DFT results

compound; space group; case; theory; result
In3ZnAsSe4; P1, No. 1; -; strained cells' levels (r2SCAN, without spin-orbit coupling); electron deformation potential 2.8 eV
Cu5GeP; P4/mmm, No. 123; -; r²SCAN; magnetic moment per atom 0.00 Bohr magnetons per atom
ilmenite-type VCuO3; R-3, No. 148; temperature: 300, carriers: holes, doping: 19; AMSET, without screening, in r2SCAN+U with spin-orbit coupling; "hole mobility at 300 K (AMSET) 3 cm2/V·s; S (AMSET, p = 10¹⁹ cm⁻³, T = 300 K) 549 μV/K"
ZnMgSi2P4; I-4, No. 82; -; HSE; calculated smallest valence-to-conduction band separation at the same k-point 2.01 eV
tin(II) hydroxychloride; C2/m, No. 12; -; r²SCAN; r2SCAN electronic dielectric constant 4.44
CuSbTe; Pmn2_1, No. 31; -; r²SCAN; volume per atom 24.1 Å³/atom
orthorhombic YF3; Pnma; -; DD-RSH-CAM with spin-orbit coupling; calculated band gap 13.53 eV
Sc4Sb3S; Cmmm, No. 65; -; r²SCAN; magnetic moment per atom 0.00 Bohr magnetons per atom
BaGeTeO6; P-6c2, No. 188; -; DD-RSH-CAM with spin-orbit coupling; calculated band gap 7.02 eV
AgCd2AlS4 (silver cadmium aluminum sulfide); I-42m, No. 121; -; Boltzmann equation in the hybrid HSE06; "relative coherence contribution to the lattice thermal conductivity at 300 K (BTE, HSE06) 3.14 %; lattice thermal conductivity anisotropy ratio κ_max/κ_min at 300 K (BTE, HSE06) 1.07; smallest principal value of the HSE06 BTE lattice thermal conductivity tensor at 300 K 2.74 W/m-K; HSE06 mean relative line width of the phonon modes at 300 K from the Peierls-Boltzmann equation 2.51 %; HSE06 lattice thermal conductivity κ_lat at 300 K, averaged over x, y and z 2.9 W/m-K"
Pb3Sb8 (lead antimonide); R-3m, No. 166; wavelength: 633, thickness: 10; r2SCAN, from the optical spectrum; plasma frequency ω_p of the free electrons 2.49 eV
Ni2PdSi; Cmcm; -; r²SCAN; formation energy from the elements -0.45 eV per atom
In4Sb3As; P-43m, No. 215; -; G0W0 from HSE06 with spin-orbit coupling; "signed inversion gap at the G0W0 level (negative when bands are inverted) 0.05 eV; energy margin of the class assignment at the G0W0 level 0.05 eV"
Sr3Mo2O7 (strontium molybdenum oxide); C2/c, No. 15; -; r2SCAN+U with independent particles and r2SCAN+U's gap; "spread of the absorption onset energy E_onset between polarisations 0.12 eV; IPA optical dielectric constant 5.64; optical absorption coefficient α at 589 nm 0.36 per μm"
WTe2; R3m; -; derived from AMSET without the carriers' screening of phonons (r2SCAN's bands fitted to HSE06's, with spin-orbit coupling), and from the phonons' Boltzmann equation (r2SCAN+rVV10); figure of merit zT at 900 K and optimal hole doping, with κ_l scaled from its 300 K value 0.646
Rh5Cu; P-3m1; -; vdW-DF-cx; volume per atom 13.3 Å³/atom